r²SCAN+rVV10 predicts that the (10-10) surface of NiAs-type MgTe [P63/mmc] has a surface energy of 0.61 J/m2.

r2SCAN gives the (101̄0) BaMg₂N₂ surface [P3̄m1] a surface energy of 0.78 J/m2.